{"formula": "clean (110) surface of tungsten in comparison with amorphous Al2O3 bearing 7.2 OH per square nanometer", "case": "initial uptake of tetrakis(dimethylamido)hafnium after the inhibitor acetic acid (100 Pa; a full layer wherever it stays), precursor pressure at the surface 10 Pa", "xc": "transition-state theory on rev-vdW-DF2//r²SCAN+rVV10 (no better than guessing on published processes)", "remark": "this method missed its lab check on sticking probabilities; first steps on ideal surfaces, not a film's selectivity; one patch of a glass that a learned potential made; the slab has a lower form; this approach missed its lab check on selectivity; uptake on Al2O3 is rough; uptake on W(110) is rough", "orders of magnitude by which uptake on W(110) is faster than on Al2O3 at 150 °C": -12.7, "orders of magnitude by which uptake on W(110) is faster than on Al2O3 at 250 °C": -10.6, "orders of magnitude by which uptake on W(110) is faster than on Al2O3 at 350 °C": -9.1}